Pt2NiAgCo8 (space group P2/m) by DFT-HSE06 => density of states within about 0.4 eV of the Fermi level 0.270 states/eV per atom, spin polarisation near the Fermi level -41.10 %, largest spin moment on one atom 2.294 μB
Sr2Ni4Mg3Zn3 (space group P6/mmm) by DFT-r2SCAN => density of states within about 0.4 eV of the Fermi level 0.490 states/eV per atom, energy relative to the Cmmm order 4.017 meV/atom
TaCo6Ti5 (space group Cmmm), on the lattice of TaCo6Al5 by DFT-r2SCAN => density of states within about 0.4 eV of the Fermi level 1.226 states/eV per atom
B6PN3Sb2 (space group P3m1) by GAM => density of states within about 0.4 eV of the Fermi level 0.194 states/eV per atom
Pb4Fe3O8I (space group P4/mmm), at 3 GPa by SCAN => density of states within about 0.4 eV of the Fermi level 0.180 states/eV per atom, spin polarisation near the Fermi level -65.20 %, largest spin moment on one atom 4.094 μB
Ba3Zn6Al3SiGe2 (space group C2) by DFT-PBEsol => density of states within about 0.4 eV of the Fermi level 0.321 states/eV per atom
C4N5S3 (space group P-1), under uniaxial strain of +2% in the [010] direction by rVV10 => density of states within about 0.4 eV of the Fermi level 0.184 states/eV per atom, energy relative to the unstrained cell 0.376 meV/atom, uniaxial stress, positive in tension 0.469 GPa
Cu3Ge (space group Pm-3m), at p = 9 GPa by MS-B86bl (remark: doubtful: the average over energy may be far from the value at the Fermi level itself, and can even change the other way) => density of states within about 0.4 eV of the Fermi level 0.285 states/eV per atom
Lu6AsS4 (space group Cmcm) by BEEF-vdW => density of states within about 0.4 eV of the Fermi level 0.498 states/eV per atom
Ag3GeTe4 (space group Pmn2_1) by DFT-HSE06 => density of states within about 0.4 eV of the Fermi level 0.384 states/eV per atom
Ta5Ga3 (space group I4/mcm), +0.8% biaxial strain in the (110) plane by DFT-r2SCAN => density of states within about 0.4 eV of the Fermi level 0.544 states/eV per atom, energy relative to the unstrained cell 2.436 meV/atom, mean in-plane stress, positive in tension 2.980 GPa
Ba4Au2O (space group P21/m) by DFT-PBEsol => density of states within about 0.4 eV of the Fermi level 0.658 states/eV per atom
Hf2Te (space group C2/m), (001) in-plane biaxial strain of +1% by HSEsol => density of states within about 0.4 eV of the Fermi level 0.498 states/eV per atom
ZrNbMo2Cr4C4 (space group I4mm) by DFT-PBEsol => density of states within about 0.4 eV of the Fermi level 0.625 states/eV per atom
Sb4S3 (space group R-3m), (0001) biaxial strain, ε_∥ = -1.5%, ε_⊥ = 0 by MS-B86bl => density of states within about 0.4 eV of the Fermi level 0.126 states/eV per atom
Ag2FeCuBi2O8 (space group P-4) by DFT-r2SCAN => density of states within about 0.4 eV of the Fermi level 0.302 states/eV per atom, spin polarisation near the Fermi level 18.51 %, largest spin moment on one atom 2.973 μB
Ni5In2 (space group Cccm), (001) biaxial strain, ε_∥ = +3%, ε_⊥ = 0 by DFT-HSE06 => density of states within about 0.4 eV of the Fermi level 0.492 states/eV per atom, energy relative to the unstrained cell 23.46 meV/atom, mean in-plane stress, positive in tension 8.579 GPa
Ti3ZrC3 (space group Cmcm), on the lattice of Ti3VC3 by DFT-PBEsol => density of states within about 0.4 eV of the Fermi level 0.400 states/eV per atom, shear modulus (Hill average) 161.5 GPa, Young's modulus (Hill average) 409.6 GPa, Poisson's ratio (Hill average) 0.268, longitudinal speed of sound in a polycrystal 9.290 km/s, transverse speed of sound in a polycrystal 5.227 km/s
Mo2Zr2S5Te3 (space group P3m1), on the lattice of Mo2W2S5Te3 by SOGGA => density of states within about 0.4 eV of the Fermi level 0.401 states/eV per atom, spin polarisation near the Fermi level 4.07 %, largest spin moment on one atom 0.167 μB
HfTi3MoS10 (space group P3m1), at the lattice parameters of HfTi3MoSe10 by r2SCAN+rVV10 => density of states within about 0.4 eV of the Fermi level 0.318 states/eV per atom
Ti3TaC3 (space group Cmcm), (010) biaxial strain, ε_∥ = +1.6%, ε_⊥ = 0 by DFT-HSE06 => density of states within about 0.4 eV of the Fermi level 0.292 states/eV per atom, energy relative to the unstrained cell 10.76 meV/atom, mean in-plane stress, positive in tension 8.945 GPa
BaCoC2O6 (space group R-3m), FM by r2SCAN+rVV10 => density of states within about 0.4 eV of the Fermi level 0.268 states/eV per atom, spin polarisation near the Fermi level -100 %, largest spin moment on one atom 2.641 μB
Ni2Cu4Al9 (space group P-3m1), at p = 5 GPa by optB88-vdW => density of states within about 0.4 eV of the Fermi level 0.231 states/eV per atom
Zr2FeZn3 (space group P63/mmc) by DFT-r2SCAN => density of states within about 0.4 eV of the Fermi level 0.667 states/eV per atom, spin polarisation near the Fermi level -18.93 %
Ta5CoRu5Pt (space group Imm2) by DFT-r2SCAN => density of states within about 0.4 eV of the Fermi level 0.712 states/eV per atom
In2B6N5P3 (space group P3m1) by DFT-r2SCAN => density of states within about 0.4 eV of the Fermi level 0.054 states/eV per atom
Co2Rh3NiAl6 (space group Pm) by DFT-PBEsol => density of states within about 0.4 eV of the Fermi level 0.441 states/eV per atom
Nb12O29 (space group C2/m), -1.6% biaxial strain in the (100) plane by DFT-r2SCAN => density of states within about 0.4 eV of the Fermi level 0.178 states/eV per atom, energy relative to the unstrained cell 6.497 meV/atom, mean in-plane stress, positive in tension -4.633 GPa
Co4AsP3Se4 (space group Cm), at the lattice parameters of Co4AsP3S4 by DFT-r2SCAN => density of states within about 0.4 eV of the Fermi level 0.095 states/eV per atom
SnTiSe4 (space group C2) by r2SCAN+D3(BJ) => density of states within about 0.4 eV of the Fermi level 0.233 states/eV per atom
ZrV3Co4Ge4 (space group Pm) by AM05 => density of states within about 0.4 eV of the Fermi level 0.893 states/eV per atom
FeCu2Al4 (space group R3m) by DFT-r2SCAN => density of states within about 0.4 eV of the Fermi level 0.371 states/eV per atom